(100)-oriented LiMgPtSb surface in F-43m by r2SCAN+rVV10 => E_vac − EF 3.9 eV
RhPdCuSn in F-43m, (110) surface by RPBE => RPBE adsorption energy of C 2.84 eV